First-principles data

## SnFe5Zr2B2 (P4/mbm)
r²SCAN results
volumetric mass density: 7.72 g cm⁻³
decomposition energy ΔEd (compound minus competing phases): 217 meV per atom
E_coh: 5.26 eV per atom
DOS(EF): 0.64 per eV per atom

## La2GeBr2 (P-3m1)
r2SCAN+D4 results
average volume per atom: 34 Å³/atom

## Hf2V5Ni3 (P-3m1)
r²SCAN results
average volume per atom: 14 Å³/atom

## PdMnSi (Pnma)
r²SCAN results
magnetic moment per atom: 1.1 μ_B/atom

## P2O5 (Fdd2)
r²SCAN results
compression modulus: 43 GPa
lab value: P2O5 (amorphous): bulk modulus = 24.8 GPa (293 K)

## ordered Ga1.5Al0.5O3 (R3)
r²SCAN results
ΔEf: -2.4 eV per atom

## Ru2BaO5 (P-3m1)
r²SCAN results
remark: the magnetic order is undecided
magnetic moment per atom: 0.0 μ_B/atom

## Ga2Mg2PN5 (Pna21)
r2SCAN+rVV10 results
magnetic moment per atom: 0.0 μ_B/atom

## BiCaNaO4 (P4122)
HSE06 results
calculated minimum direct band gap: 3.07 eV
calculated Eg (with SOC): 3.05 eV
volumetric mass density: 5.16 g cm⁻³
decomposition energy ΔEd (compound minus competing phases): 3 meV per atom

## La2PdAg2Bi4 (P21/m)
r2SCAN+rVV10 results
volumetric mass density: 9.97 g cm⁻³
decomposition energy ΔEd (compound minus competing phases): 52 meV per atom
E_coh: 3.90 eV per atom
DOS(EF): 0.16 per eV per atom

## In2Ni9V (P4/mmm)
r²SCAN results
ΔEf: -0.1 eV per atom

## germanium (I41/a), (112) facet
r²SCAN results
specific surface energy: 0.8 J/m^2
lab value: Ge (Fd-3m): surface energy = 1.06 J/m² ({111} implied)

## TaY2Te5 (P-1)
r2SCAN+rVV10 results
remark: the magnetic order is undecided
maximum magnetic moment on an individual atom: 0.38 μB
spontaneous magnetization: 0.01 T

## MoAu4Te4 (P1)
r2SCAN+rVV10 results
volumetric mass density: 10.85 g cm⁻³
decomposition energy ΔEd (compound minus competing phases): 84 meV per atom
E_coh: 3.53 eV per atom
DOS(EF): 0.24 per eV per atom

## beryllium oxide (Pa-3), (110) facet
r²SCAN results
valence band maximum below the vacuum level: 7.6 eV

## strontium diazenide (I4/mmm)
r²SCAN results
magnetic moment per atom: 0.0 μ_B/atom

## Fe2BaO3 (I41/amd), transition: Néel
HSE06 fit to orders results
MFA antiferromagnetic ordering temperature T_N by total-energy mapping with the HSE06 hybrid functional: 275 K
Curie-Weiss temperature from HSE06 energy mapping: -189 K
magnon bandwidth from HSE06 energy mapping: 46 meV
spin-wave velocity (HSE06, total-energy mapping): 12.2 km/s

## GaMn2Zn2BiTe4 (Pmn21)
r2SCAN+rVV10 results
average volume per atom: 30 Å³/atom

## CoPdZn2 (Fm-3m), double counting: fixed, bands: r2scan, kelvin: 600
r2SCAN+DMFT at 600 K with a fixed double counting, paramagnetic results
charge gap of the paramagnetic DMFT solution: 0.0 eV
largest long-time local moment (z component, paramagnetic DMFT): 0.30 μB
largest equal-time local moment ⟨m_z²⟩^(1/2) from dynamical mean-field theory (DMFT): 1.29 μB

## Mo2BaO6 (P-1)
r²SCAN results
ΔEf: -2.5 eV per atom

## Au2SbSe3 (P-1)
r2SCAN+rVV10 results
ΔEf: 0.0 eV per atom

## Rh3CoFe4 (Im-3m), (211) facet
r²SCAN results
specific surface energy: 2.4 J/m^2

## P3O7 (Pnma)
r2SCAN+rVV10 results
Young's modulus: 95 GPa

## GeTcO4 (Cmmm)
r2SCANh results
calculated E_gap: 2.4 eV

## OsAlPb2O6 (Fm-3m), (100) facet
r²SCAN results
specific surface energy: 1.0 J/m^2

## Sn2NbTi (Pm)
r²SCAN results
volumetric mass density: 7.83 g cm⁻³
decomposition energy ΔEd (compound minus competing phases): 30 meV per atom
E_coh: 4.65 eV per atom
DOS(EF): 0.40 per eV per atom

## Y2C3Sb (Cm), no spin
r2SCAN+rVV10 results
average volume per atom: 18 Å³/atom

## Na3MoO5 (I4/mmm)
GW (G0W0@r2SCAN) results
calculated E_gap: 5.3 eV

## NiCa (R-3m)
r²SCAN results
ΔEf: -0.1 eV per atom

## PdBe2Br6 (C2/m), scheme: MBD-FI, parts: chains
the tool for HSE06 with many-body dispersion results
binding energy Eb between chains in HSE06 without van der Waals corrections: -20 meV/Å

## ReTaB (P-62m)
r²SCAN results
compression modulus: 329 GPa

## Ni4Si3 (I4/mmm)
r²SCAN results
volumetric mass density: 7.02 g cm⁻³
decomposition energy ΔEd (compound minus competing phases): 146 meV per atom
E_coh: 5.01 eV per atom
DOS(EF): 0.35 per eV per atom